First-principles data

P + Zr system (two neutral atoms in free space), lowest-energy state found, classical scattering from the repulsive branch, as a function of c.m. collision energy by scalar-relativistic MP2 (remark: not checked against measurements) -> momentum-transfer cross section (at 100 eV) 3.89 Å², momentum-transfer cross section (at 300 eV) 2.33 Å², momentum-transfer cross section (at 1000 eV) 1.12 Å², momentum-transfer cross section (at 3000 eV) 0.535 Å²
Mo(NMe2)4 adsorbed on W(110), with half a layer of O in threefold hollows (2×1), non-dissociative adsorption, θ = 0.88 nm⁻² by rev-vdW-DF2 -> shortest bond from adsorbate N to surface W 2.26 Å
Ga₂O₃ with an amorphous structure, Ga atom (bonded to 4 O; 3.34 Å from the defect) at an O vacancy holding two H (charge +2; as one H on metal and a hydroxyl; the missing O was bonded to 3 Ga; nearest metals Ga at 1.8 Å, Ga at 1.9 Å, Ga at 2.4 Å, Ga at 3.1 Å and Ga at 3.5 Å) by r2SCAN (remark: such values missed their lab check; a learned potential made the glass) -> quadrupole coupling C_Q of ⁷¹Ga -18.0 MHz, field-gradient asymmetry η 0.63
aqueous conversion of [Zn(C4H5NO4)(H2O)3] (octahedral, singlet, ligand bound by 1 amine N and 2 carboxyl O) to [Zn(C4H5NO4)(H2O)2] (square pyramidal, singlet, ligand bound by 1 amine N and 2 carboxyl O), balanced by liquid water; ligand, in any protonation state: L-aspartate by LC-ωPBE-D3(BJ)/SMD//B3LYP-D4 with no outer waters (remark: not checked against measurements) -> standard Gibbs energy change at 25 °C 1.8 kJ/mol
β-phase Si₃N₄(0001) with surface group densities of 6.0 nm⁻² (NH₂) and 6.0 nm⁻² (NH), reaction N-H* + SiMe3Cl → N-SiMe2Cl* + CH4 (first ligand exchange), 1.50 nm² supercell by transition-state theory on r2SCAN+rVV10 (remark: this method missed its lab check on barriers; a higher saddle may lie on the way) -> log10 of the rate of crossing the barrier in s⁻¹ (from the gas at 1 Torr, per free site, 100 °C) -24.1, log10 of the rate of crossing the barrier in s⁻¹ (from the gas at 1 Torr, per free site, 200 °C) -19.2, log10 of the rate of crossing the barrier in s⁻¹ (from the gas at 1 Torr, per free site, 300 °C) -15.9, log10 of the rate of crossing the barrier in s⁻¹ (from the gas at 1 Torr, per free site, 400 °C) -13.6, log10 of the rate constant of crossing the barrier in s⁻¹ (from the adsorbed state, 100 °C) -17.8, log10 of the rate constant of crossing the barrier in s⁻¹ (from the adsorbed state, 200 °C) -11.7
the gas-phase dissociative electron attachment e⁻ + InH(NH2) → InH⁻ + NH2 by ωB97M-V//ωB97X-D3(BJ) (remark: not checked against measurements) -> thermochemical threshold energy at 0 K 1.39 eV
α-cristobalite SiO2(101) with 4.9 single silanols per nm², reaction O-Hf(NEtMe)3* + Me2NNH2 → O-Hf(NEtMe)2(NHNMe2)* + HNEtMe (co-reactant's ligand exchange; following O-H* + Hf(NEtMe)4 → O-Hf(NEtMe)3* + HNEtMe; the grafted Hf is bonded to one O and one OH of the surface), 1.63 nm² cell by r2SCAN+rVV10 (remark: this method missed its lab check on barriers; a higher saddle may lie on the way; a lower path may exist) -> activation barrier (from the adsorbed state) 1.30 eV, transition-state energy (relative to the separated reactants) 0.21 eV, reverse barrier (from the adsorbed products) 0.58 eV
amorphous InGaZnO4, O atom (neighbours Ga at 1.89 Å (which has 4 O), Ga at 1.91 Å (4 O), Zn at 2.08 Å (4 O), Zn at 2.14 Å (4 O); 2.8 Å from the defect) at an O vacancy (charge 0; the missing O was bonded to 2 Ga and 1 Zn; nearest metals Ga at 1.3 Å, Zn at 1.9 Å, Ga at 2.5 Å, Ga at 3.1 Å and Zn at 3.4 Å) by HSE06 on r2SCAN geometries (remark: such values missed their lab check; a learned potential made the glass) -> quadrupole coupling C_Q of ¹⁷O 4.27 MHz, field-gradient asymmetry η 0.38
GaZr₂ (space group I4/mcm), at the r2SCAN equilibrium geometry by LAK + Boltzmann transport with a constant mean free path (remark: the same calculation in r2SCAN missed its lab check) -> apparent carrier density from the size of the mean Hall coefficient at 295 K 4.21 ×10²² cm⁻³, Hall mobility at 295 K per nm of mean free path 1.19 cm²/(V s)
gas-phase protolysis Pt(CH3)3Cp + CH3OH → Pt(CH3O)(CH3)2Cp + CH4 by ωB97X-D3(BJ) -> Pt-C distance (reacting bond in the first reactant) 2.05 Å, Pt-C Mayer bond order (reacting bond in the first reactant) 0.94, Hirshfeld charge on the Pt in the first reactant 0.49 e, H-O distance (reacting bond in the second reactant) 0.96 Å, H-O Mayer bond order (reacting bond in the second reactant) 0.98
gaseous Ta(OEt)2⁻, triplet, anion of: diethoxotantalum by ωB97X-D3(BJ) (remark: a ground state's spin is unsure) -> zero-point energy 3.795 eV
amorphous In-Ga-Zn oxide (In:Ga:Zn = 5:1:3), In atom (bonded to 6 O; to 5 O without the defect; 3.87 Å from the defect) at an O vacancy (charge 0; the missing O was bonded to 1 Ga and 2 Zn; nearest metals Ga at 1.6 Å, Zn at 1.7 Å, Zn at 1.8 Å, In at 3.0 Å and Ga at 3.4 Å) by r2SCAN (remark: not checked against measurements; a learned potential made the glass; with the core hole its sign may differ) -> initial-state In 1s binding-energy shift (relative to its element's mean in the defect-free film) -0.37 eV, initial-state In 1s binding-energy shift (relative to the same atom without the defect) 0.00 eV
alpha-Al₂O₃, pair made of the oxygen vacancy and substitutional chlorine on the oxygen site, most stable configuration of each charge state by r2SCAN (remark: not checked against measurements) -> transition level above valence band (+1/0) 5.81 eV, pressure coefficient of the transition level's height above the valence band (+1/0) 21 meV/GPa, pressure coefficient of the transition level's depth below the conduction band (+1/0) 28 meV/GPa
cubic diamond (C), iron at a substitutional site, neutral charge state by r2SCAN + T-matrix (remark: not checked against measurements) -> resonant phonon-scattering frequency 8.7 THz
GaAs (space group F4̄3m), compressed along the [110] axis, cell otherwise free to relax by r2SCAN (remark: not checked against measurements; approximate; only a few wavevectors were tested) -> true stress at the first instability (an elastic one) 25.1 GPa, engineering compressive strain at the first instability 15.0 %
anatase TiO2 (space group I41/amd), Fe on Ti's site, charge +1, spin 3/2, about D2d symmetry, nucleus: Ti with 6 O at 1.91 to 2.01 Å, 3.8 Å from the atom with the most spin, mean of 4 alike by PBEsol on HSE06 geometries (remark: hardly checked against measurements for such a metal; a lower, rearranged state exists) -> isotropic ⁴⁷Ti hyperfine coupling a -0.47 MHz, axial ⁴⁷Ti hyperfine coupling b (A∥ = a + 2b) -0.19 MHz
CH₂CC(O)CHCCC on Ir(211) by RPBE//rev-vdW-DF2 (remark: the same calculation in rev-vdW-DF2 missed its lab check) -> formation energy (against CH4(g), H2O(g) and H2(g)) 10.41 eV
gas-phase dissociative electron attachment e⁻ + Et2S2 → CH3CH2SSCH2 + CH3⁻, parent molecule: diethyl disulfide by B2GP-PLYP-D3(BJ)//ωB97X-D3(BJ) (remark: not checked against measurements) -> thermochemical threshold energy at 0 K 3.53 eV
Hf₀.₅Zr₀.₅O₂:Ce (Pca2₁, Ce on 3.12% of cation sites), fully relaxed, single Zr₁₆Hf₁₅CeO₆₄ SQS by r2SCAN -> mean static permittivity (at fixed strain) 24.4, static permittivity along the long axis a (at fixed strain) 21.1, static permittivity along b (at fixed strain) 26.4, static permittivity along the polar axis c (at fixed strain) 25.6
gas-phase dissociative ionization e⁻ + SiH3(OiPr) → SiH3⁺ + OiPr + 2 e⁻ by PBE0-D3(BJ)//ωB97X-D3(BJ) (remark: not checked against measurements) -> thermochemical threshold energy at 0 K 12.70 eV
perovskite modification of SrZrO₃, pseudomorphic (001) layer, equibiaxial strain -3%, crystal symmetry P21/m by r2SCAN+rVV10 (remark: not checked against measurements) -> mean bond length of Sr 2.626 Å, shortest bond of Sr 2.441 Å, effective coordination number of Sr 7.6, largest displacement of Sr from its ideal site 0.15 Å, mean bond length of Zr 2.075 Å, shortest bond of Zr 2.050 Å
CH₂OH* → HCHO* + H* on N/Ti-terminated TiN(100) by harmonic transition-state theory on rev-vdW-DF2 (remark: this method missed its lab check on barriers) -> log10 of the forward rate constant in s⁻¹ (200 °C) 6.8, log10 of the forward rate constant in s⁻¹ (300 °C) 7.7, log10 of the forward rate constant in s⁻¹ (400 °C) 8.4, log10 of the backward rate constant in s⁻¹ (300 °C, per site at unit coverages) 7.5
octahedral-to-trigonal-bipyramidal coordination change from singlet [AlCl(OH)(H₂O)₄]⁺ to singlet [AlCl(OH)(H₂O)₃]⁺ in water, equation balanced using liquid H2O by r2SCAN-D4/SMD//B3LYP-D4 with no outer waters (remark: not checked against measurements) -> standard Gibbs energy change at 25 °C 12.7 kJ/mol
bare Mo(110) surface, reaction Ru(tmm)(CO)3 → C7H5O3Ru* + H* (by C-H scission; Ru(tmm)(CO)3 = tricarbonyl(trimethylenemethane)ruthenium) at a full inhibitor layer of 3-hexyne (bound by hexyne → C6H9* + ½ H2; 3.3 per nm²), less one molecule per cell,, surface cell area 1.54 nm² by rev-vdW-DF2//r2SCAN+rVV10 (remark: not checked against measurements; an unconfirmed saddle) -> transition-state energy (relative to the separated reactants) 0.01 eV, activation barrier (from the adsorbed state) 1.27 eV, shift of the transition-state energy by the inhibitor (inhibited less uninhibited surface, each at its best site) 4.61 eV